DFT results

[optB88-vdW//r²SCAN+rVV10] bare TiN(100), tricarbonyl(trimethylenemethane)ruthenium adsorbed on a full inhibitor layer of pyridine (bound by pyridine → C5H4N* + ½ H2; 4.5 per nm²), less one molecule per cell,, 1.78 nm² cell (remark: not checked against measurements): molecular adsorption energy (negative if bound) = -0.60 eV
[HSE06 (relaxed in HSE06)] O-site vacancy in 5:1 In:Zn amorphous oxide (cation atomic ratio), independent structural model 6 with 174 atoms (remark: a learned potential made the glass; not checked against measurements; the RPA puts such levels lower in energy): transition level below conduction band (+2/0, between each charge's most stable site) = -0.71 eV
[ωB97X-D3(BJ)] gaseous Sb(SH)3, name: tris(sulfanyl)antimony: shortest Sb-S distance (center to ligand) = 2.394 Å, longest Sb-S distance (center to ligand) = 2.401 Å, smallest S-Sb-S angle = 89 degrees, largest S-Sb-S angle = 101 degrees
[PBE0-D4//rev-vdW-DF2] solid Al2(C8H20N3)H5 (C8H20N3 has SMILES CN(C)CC[N-]CCN(C)C), crystal of discrete molecules, P212121, 4 f.u. per primitive cell (remark: the same calculation in rev-vdW-DF2 missed its lab check on differences between like compounds): static sublimation energy (no vibrations) = 104.1 kJ/mol, sublimation enthalpy at 298 K (estimated as the static energy minus 2RT) = 99.1 kJ/mol, D4 dispersion part of the static sublimation energy = 86.0 kJ/mol
[PBEsol on HSE06 geometries] diamond cubic Si in Fd-3m, Zn on Si's site next to Zn on Si's site, charge -1, spin 1/2, about C2h symmetry, nucleus: Si with 4 Si at 2.35 to 2.36 Å, 3.81 Å from the atom with the most spin, mean of 4 alike (remark: probably depends on the cell's size): net spin on the atom (in its Voronoi cell) = 0.015 electrons
[r²SCAN with half a core hole] amorphous phase of In-Ga-Zn-O with 2:1:2 cation stoichiometry, O atom (neighbours In at 2.13 Å (which has 5 O), In at 2.20 Å (6 O), In at 2.22 Å (5 O), In at 2.52 Å (6 O); 2.34 Å from the defect) at an O vacancy (charge +2; the missing O was bonded to 3 In and 1 Zn; nearest metals In at 2.1 Å, Zn at 2.1 Å, In at 2.3 Å, In at 2.7 Å and In at 3.3 Å), broadened by 1 eV, energy scale aligned to the experimental peak of ZnO (remark: not checked against measurements; a learned potential made the glass): peak cross-section of the O K-edge absorption (1st of 4 peaks) = 1.08 Mb, peak cross-section of the O K-edge absorption (2nd of 4 peaks) = 0.72 Mb, peak cross-section of the O K-edge absorption (3rd of 4 peaks) = 1.00 Mb, peak cross-section of the O K-edge absorption (4th of 4 peaks) = 0.44 Mb
[harmonic transition-state theory on optB88-vdW//rev-vdW-DF2] surface reaction CH₃CH(CH₃)NCHCHNC(CH)CH₃_ads → CH₃CH(CH₃)NCCHNC(CH)CH₃_ads + H_ads on CoAl(110), Al/Co termination (remark: the same calculation in rev-vdW-DF2 missed its lab check on barriers; the program warned about an electronic state): log10 of the forward rate constant in s⁻¹ (200 °C) = 5.7, log10 of the forward rate constant in s⁻¹ (300 °C) = 7.0, log10 of the forward rate constant in s⁻¹ (400 °C) = 8.0, log10 of the backward rate constant in s⁻¹ (300 °C, per site at unit coverages) = 2.2
[HSE06 on r²SCAN geometries] amorphous phase of In-Ga-Zn-O with 2:1:3 cation stoichiometry, O atom (bonded to 2 In, 1 Ga and 1 Zn at 1.97 to 2.28 Å), defect-free quenched configuration #1 (remark: such values missed their lab check; a learned potential made the glass): quadrupole coupling C_Q of ¹⁷O = -2.82 MHz
[detailed balance with unit sticking on rev-vdW-DF2] C₂H₆(ads) on the mixed Mo–Si termination of tetragonal MoSi₂(110) (remark: this method missed its lab check on binding energies): log10 of the desorption rate constant in s⁻¹ (200 °C) = 11.1, log10 of the desorption rate constant in s⁻¹ (300 °C) = 11.7, log10 of the desorption rate constant in s⁻¹ (400 °C) = 12.0
[DD-RSH-CAM] ferroelectric LiTaO₃, Cu substituting for Li (Cu_Li): distance from the Cu atom to its nearest neighbour, O (charge +1) = 1.98 Å, displacement of the Cu atom from the lattice site (charge +1) = 0.12 Å, distance from the Cu atom to its nearest neighbour, O (charge 0) = 2.03 Å, displacement of the Cu atom from the lattice site (charge 0) = 0.54 Å
[ωB97M-V//ωB97X-D3(BJ)] the gas-phase abstraction MoBr4 + H → MoBr3 + HBr (remark: this method missed its lab check on activation energies): activation enthalpy at 298 K (from separated reactants, quartet path) = 16.0 kJ/mol
[HSE06 on r²SCAN geometries] low-density non-crystalline InGaZnO₄ (mass density 5.53 g/cm³), Ga atom (bonded to 5 O; 2.62 Å from the defect) at interstitial H (charge -1; as H on metal; nearest metals Ga at 1.6 Å, Zn at 2.0 Å, Ga at 2.6 Å, Zn at 3.1 Å and In at 3.2 Å) (remark: such values missed their lab check; a learned potential made the glass; usually not the lowest form at this charge): quadrupole coupling C_Q of ⁷¹Ga = 20.3 MHz
[r²SCAN-D4/SMD//B3LYP-D4 with 12 explicit outer waters] reaction [HfF₂(OH)₂(H₂O)₂] + HF ⇌ [HfF₃(OH)(H₂O)₂] + H₂O in aqueous solution (remark: not checked against measurements, and ωB97M-V/SMD's mean absolute error on binding constants is 1.8 log units): log10 of the equilibrium constant at 25 °C = 8.7
[rev-vdW-DF2] cesium ad-atom on a single freestanding sheet of 2H-phase WS₂ (remark: a further charge may be stable): most stable charge with Fermi level in mid gap = 1 e
[RPBE//rev-vdW-DF2] CH2CHCH adsorbed on Si-terminated C54-TiSi2(111) (remark: the same calculation in rev-vdW-DF2 missed its lab check): formation energy (against CH4(g) and H2(g)) = 3.82 eV
[ωB97M-V/SMD//B3LYP-D4] second transition state in the aqueous oxidation of the Si-Si bond of Si(SiH3)2(OH)-SiH3 (a cluster model of silicon) by HO2⁻, 4 further explicit waters, etchant at 1 mol/L, multistep oxidation; at this point: Si-O forms, Si-Si breaks, O-O breaks and H transfer: Si-Si Wiberg bond order (bond to the leaving group) = 0.64, intrinsic atomic orbital charge on the central Si = 0.79 e, intrinsic atomic orbital charge on the leaving Si = 0.25 e
[PBEsol ΔSCF on r²SCAN+rVV10 geometries] clean Si-Co-Si trilayer-terminated CoSi₂(111), N atom (bonded to 2 C and Sn, and to Si of the surface; N-C 1.48 to 1.49 Å, N-Sn 2.33 Å, N-surface Si 1.94 Å) of intact adsorbed Sn(NMe2)4, surface concentration Γ = 0.91 nm⁻² (remark: not checked against measurements; partly dissociated, with a bond stretched by over 18%; at best metastable, as a reacted form is lower): core-level N 1s binding-energy shift (relative to N bonded to 2 C and Sn in gaseous Sn(NMe2)4, after adding the adsorbate-free surface's work function) = 0.98 eV
[r²SCAN+rVV10] amorphous HfO₂ with 6.7×10¹⁴ OH/cm², reaction O-H* + Hf(NMe2)4 → O-Hf(NMe2)3* + HNMe2 (Hf(NMe2)4 = tetrakis(dimethylamido)hafnium) at a full inhibitor layer of 3-hexyne (bound by hexyne + H* → C6H11*; 2.5 per nm²), 1.19 nm² surface unit cell (remark: not checked against measurements; a surface atom is drawn up, over an unknown barrier; an unconfirmed saddle; one patch of a glass that a learned potential made; the top may be a constrained point on the way into the layer): transition-state energy (relative to the separated reactants) = 0.83 eV, activation barrier (from the adsorbed state) = 1.60 eV, shift of the transition-state energy by the inhibitor (inhibited less uninhibited surface, each at its best site) = 2.88 eV
[RPBE//r²SCAN+rVV10] AlN(0001) having three Al–NH₂ and one Al–NH₃ per four top-layer Al atoms, with 1.0 Al–NH₂ per nm² then converted to Al–Br, surface unit cell of 1.00 nm² (remark: the polar slab has an unscreened field): shift of the vacuum level from the unmodified surface (against the potential deep in the slab) = 0.57 eV
[LDA on r²SCAN+rVV10 geometries] ferroelectric Pca21 Hf₀.₅Zr₀.₅O₂ with the Al_Hf–V_O pair at a head-to-tail 90° (011) domain wall, a twin that exchanges b and c, by the operation (a,c,b), cations ordered in planes that alternate along a, charge +1, defect at (0, 0, 0) and (0.25, -0.25, -0.25) of the non-polar parent's cell, 3-fold O site, one defect per 75 Å² of wall (remark: not checked against measurements; the periodic cell distorts the wall's potential step; uncorrected for its images' field, which can attract the wall): size of its energy difference between the two domains = 0.000 eV
[ωB97M-V/SMD//B3LYP-D4] aqueous-phase attack of the H₂PO₄⁻ ion that cleaves the Si–N bond of SiF₃-NHSiH₃ (a cluster representing silicon nitride), 1 M etchant, 3 more waters treated explicitly, associative channel (remark: this method missed its lab check): electronic energy of the third intermediate relative to the separated reactants (adduct) = -119.6 kJ/mol, electronic energy of the fourth transition state relative to the separated reactants (Si-N breaks) = -72.5 kJ/mol, electronic energy of the product complex relative to the separated reactants = -115.6 kJ/mol
[HSE06] interstitial oxygen in amorphous In₂O₃, at a site where it rests at charge 0 as a peroxide ion, with O bonded to In at 2.13 Å, In at 2.32 Å, and O bonded to In at 2.18 Å, In at 2.20 Å, In at 2.47 Å, Fermi level at the conduction band minimum, against ½O2 (remark: a learned potential made the glass; not checked against measurements, and a related check on crystals missed; a single hole may be bound too weakly; one site in one model): formation energy (charge -1) = 0.10 eV
[ωB97X-D3(BJ)] gaseous ScCl2(OiPr)⁻, doublet, anion of: dichloro(isopropoxo)scandium: zero-point energy = 2.706 eV
[HSE06 on r²SCAN geometries] S-substituted GaAs (F-43m, As-site dopant fraction 6.25%, dopant concentration 1.4×10²¹ cm⁻³), without spin-orbit coupling, periodic arrangement of neutral dopant atoms, undoped bulk r2SCAN cell dimensions (remark: not checked against measurements): dopant scattering potential for electrons (rms matrix element times cell volume, between states 1.11 Å⁻¹ apart and 0.41 eV from the band edge) = 55 eV Å³
[ωB97M-V/SMD//B3LYP-D4] reaction Si(SiH₃)₃-SiH₃ + HF (Si-Si cleavage, aqueous, Si cluster model), 1 M etchant, 3 more waters treated explicitly, associative channel (remark: this method missed its lab check): gas-phase electronic part of the Gibbs energy barrier at 25 °C = 146.5 kJ/mol, continuum solvation part of the Gibbs energy barrier at 25 °C = -52.7 kJ/mol, zero-point part of the Gibbs energy barrier at 25 °C = -3.3 kJ/mol, thermal enthalpy part of the Gibbs energy barrier at 25 °C = 0.0 kJ/mol, entropic (-TΔS) part of the Gibbs energy barrier at 25 °C = 51.6 kJ/mol
[RPBE + transition-state theory with r²SCAN vibrations] NiSi in Pnma, 0.2 at.% excess Si (remark: the same calculation in r2SCAN missed its lab check on diffusion in compounds; a lower path may exist): Arrhenius activation energy at 300 °C of the net-transport (not tracer) diffusivity of Ni (along c) = 2.02 eV, log10 of the net-transport (not tracer) diffusivity of Ni in cm²/s at 100 °C (along c) = -31.1, log10 of the net-transport (not tracer) diffusivity of Ni in cm²/s at 300 °C (along c) = -21.5, log10 of the net-transport (not tracer) diffusivity of Ni in cm²/s at 400 °C (along c) = -18.8
[r2SCAN] amorphous ternary oxide containing gallium and zinc in a mole ratio of 1 to 1, Ga atom (bonded to 4 O; 2.48 Å from the defect) at interstitial H (charge -1; as a hydroxyl; nearest metals Ga at 2.5 Å, Ga at 2.5 Å, Zn at 2.5 Å, Zn at 2.6 Å and Zn at 2.8 Å) (remark: such values missed their lab check; a learned potential made the glass; metals trap two of the electrons, and in HSE06 such forms are almost never as stable as charge +1): quadrupole coupling C_Q of ⁷¹Ga = -18.4 MHz, field-gradient asymmetry η = 0.88
[HSE06 on r²SCAN geometries] amorphous ternary oxide containing indium and zinc in a mole ratio of 1 to 2, O atom (bonded to 1 In and 3 Zn; 3.47 Å from the defect) at interstitial H (charge -1; as a hydroxyl; nearest metals Zn at 2.4 Å, Zn at 2.5 Å, In at 2.6 Å, In at 2.6 Å and In at 2.8 Å) (remark: such values missed their lab check; a learned potential made the glass; it may ionize in a larger cell; metals trap two of the electrons, and in HSE06 such forms are almost never as stable as charge +1; includes a lasting rearrangement of the glass): quadrupole coupling C_Q of ¹⁷O = -3.12 MHz
[PBEsol ΔSCF on HSE06 geometries] amorphous Al₂O₃/amorphous InGaZn₄O₇ heterostructure, O atom (bonded to 2 Al at 1.84 to 1.94 Å and 2 Zn at 2.04 to 2.09 Å; 3.1 Å from the defect's centre; 0.1 Å into the amorphous Al2O3 from the interface) at C on O's site with added H (charge 0; spin moment 1 μB; 1.4 Å into the amorphous InGaZn4O7 from the interface) in a stack (remark: atoms' shifts narrowly missed their lab check; one small model of the interface; includes a wider rearrangement of the stack; a lower structure may be missing): initial-state part of the O 1s shift (relative to the same atom without the defect) = 0.09 eV, final-state (screening) part of the O 1s shift (relative to the same atom without the defect) = -0.16 eV
[scalar-relativistic r²SCAN] isolated Cr⁰–Cr⁰ atom pair, spin-polarized (unrestricted), lowest state found: expectation value of S² (1.8 Å apart) = 3.28
[harmonic transition-state theory on r²SCAN+rVV10//rev-vdW-DF2] reaction Ir(EtCp)(cod)* → Ir(cyclo[CCH2CH2CHCHCH2CH2CH])(EtCp)* + H* on Ir(111) precovered with 7.4 O per nm², 1.61 nm² cell, cod: 1,5-cyclooctadiene (remark: the same calculation in rev-vdW-DF2 missed its lab check on clean surfaces' barriers; any barrier to entering the layer is left out; may be too fast, as any rise to the separated fragments isn't counted): log10 of the reaction probability per collision from the gas (300 °C, if the layer doesn't block it) = -0.1
[HSE06] HfZrO₄ in P2₁, Bi substituting for Zr (Bi_Zr), atomically ordered alloy (remark: this method missed its lab check): highest stable charge = 1 e, lowest stable charge = -1 e